crystal & case & theory & remark & activation barrier relative to the adsorbed state [eV] & ΔE‡ relative to the separated reactants [eV] & ΔE$_{rxn}$ (separated reactants → adsorbed products) [eV] & reaction energy including product desorption, relative to the separated reactants [eV] & desorption energy of the gaseous by-product [eV] \\
\hline
amorphous HfO$_2$ at a coverage of 6.7 OH/nm² after conversion of one O-H* site to O-Mo(NMe₂)₃* by Mo(NMe₂)₄ with release of HNMe₂ & reaction Mo(NMe2)3* + H2 → MoH(NMe2)2* + HNMe2, in-plane cell area 1.19 nm² & rev-vdW-DF2//r2SCAN+rVV10 & not checked against measurements; one patch of a glass that a learned potential made; the precursor's own reaction is doubtful & 0.74 & 0.65 & -0.07 & 0.55 & 0.62 \\